Computed values

## Zn on Hf's site near the interface of amorphous HfO2 on amorphous In3GaZn2O8, 5.8 Å into the amorphous HfO2 from interface 2, at a site bonded to 6 O
HSE results
remark: one site in one model; a metastable level; involves a charge at which the stack's own anions bond to each other; this method missed its lab check
transition level above valence band of amorphous In3GaZn2O8 (0/-1): 1.42 eV
transition level below conduction band of amorphous In3GaZn2O8 (0/-1): 0.84 eV
transition level above valence band of amorphous HfO2 (0/-1): 1.33 eV
transition level below conduction band of amorphous HfO2 (0/-1): 4.23 eV

## substitutional nitrogen (N_O) near the interface in an amorphous Al2O3-on-In3GaZn2O8 stack, both layers amorphous, 6.9 Å into the amorphous In3GaZn2O8 from interface 1, at a site bonded to 1 Ga + 1 In + 2 Zn
r²SCAN results
remark: one site in one model; a metastable level in HSE06; the glass itself may hold the carrier; the same calculation in HSE06 missed its lab check
transition level above valence band of amorphous In3GaZn2O8 (0/-1): 0.36 eV